- Cs2LiAlCl6 (Fm-3m), Cd substituting for Al, 1 in 4: DFT-PBEsol energy of substitution 3.57 eV